Compound; Functional; Result; expt.
hcp Tb; DFT-LDA; "elastic constant C33 85.7 GPa; elastic constant C44 20.9 GPa; elastic constant C66 27.2 GPa"; C33 74.39 GPa (α, close-packed hexagonal, single crystal, 300 K), C44 21.8 GPa (single crystal)
rock-salt LaTe; r2SCAN+D4; bulk modulus 60 GPa; bulk modulus 60.6 GPa